First-principles data

Crystal  System  Theory  Hole mass (harmonic mean over directions) [m_e]  Energy relative to the unstrained cell [meV/atom]  Mean in-plane stress, positive in tension [GPa]
hexagonal sodium antimonide  -1% biaxial strain in the (0001) plane  DFT (PBEsol)  0.194  1.775  -0.624